Calculated properties

Calculations on Se on Si's site next to a vacancy of Si in diamond cubic Si in Fd-3m (charge -1, spin 1/2, about Cs symmetry, nucleus: Si with 4 Si at 2.37 to 2.43 Å, 2.43 Å from the atom with the most spin, mean of 2 alike) with hybrid DFT (HSE06) (remark: sensitive to the k-mesh) yield a Voronoi atomic spin population ρ of 0.065 electrons, a s-orbital spin population in the atom's PAW sphere of 0.007 electrons, a PAW-sphere p spin population of the atom of 0.016 electrons and a d contribution to the site's PAW-sphere spin magnetisation of 0.003 electrons.